Simulation summary

According to HSE06-D3(BJ)//r2SCAN+rVV10, the reaction O-H* + Ni(dmap)2 → O-Ni(dmap)* + Hdmap (Ni(dmap)2 = bis(1-dimethylamino-2-propoxo)nickel) on methylated amorphous SiO2 (a model of SiOCH), with 2.8 Si-CH3 and 1.4 OH per nm² (1.45 nm² cell) (remark: r2SCAN+rVV10 missed its lab check on barriers; a lower path may exist; a spin crossing wasn't calculated; one patch of a glass that a learned potential made; the slab may have a lower form) has an activation barrier (from the adsorbed state) of 0.25 eV and a transition-state energy (relative to the separated reactants) of -1.20 eV. According to transition-state theory on rev-vdW-DF2//r2SCAN+rVV10, the reaction O-H* + GaCl3 → O-GaCl2* + HCl at a full inhibitor layer of aniline (bound by aniline + OH* → C6H6N* + H2O; 4.5 per nm²) on OH-terminated amorphous Al$_{2}$O$_{3}$ (7.2 OH nm⁻²) (1.11 nm² surface unit cell, gas-phase pressure of 10 Pa) (remark: not checked against measurements; from a constrained structure, not a true saddle; one patch of a glass that a learned potential made; the slab has a lower form; the top may be a constrained point on the way into the layer; with estimated vibrations) has a log10 of the net rate per site in s⁻¹, ignoring competing reactions (150 °C) of -16.4, a log10 of the net rate per site in s⁻¹, ignoring competing reactions (250 °C) of -13.7 and a log10 of the net rate per site in s⁻¹, ignoring competing reactions (350 °C) of -11.9. At the transition-state theory on rev-vdW-DF2//r2SCAN+rVV10 level, the reaction MoF6 → MoF4* + F* + F* at a full inhibitor layer of butanethiol (bound by BuSH → C4H9S* + ½ H2; 5.9 per nm²) on clean Mo(110) surface (1.54 nm² surface unit cell, gas-phase pressure of 10 Pa) (remark: not checked against measurements; each molecule is taken to wait as the bound ion; from a constrained structure, not a true saddle; the adsorbed precursor is ionized, so this holds only at about one per cell; the inhibitors move aside, over an unknown barrier; the top may be a constrained point on the way into the layer; with estimated vibrations) shows a Arrhenius activation energy of the reaction from the adsorbed state (400 °C) of 1.82 eV, a log10 of the rate constant of the reaction from the adsorbed state in s⁻¹ (400 °C) of -1.4 and a log10 of the forward rate per site in s⁻¹, ignoring the reverse reaction (400 °C) of -4.2. According to r2SCAN+rVV10, an inhibitor layer of 1,2-ethanedithiol (bound by ethanedithiol → C2H5S2* + ½ H2) on clean W(110) surface (1.48 nm² periodic slab, molecular surface concentration 0.7 nm⁻²) has a mean length of the S-W bonds to the surface of 2.46 Å, a mean Bader charge of a molecule's largest adsorbed fragment of -0.86 e and a change in the cell's dipole moment from the uninhibited surface (positive if its positive end points outward) of 0.81 e Å.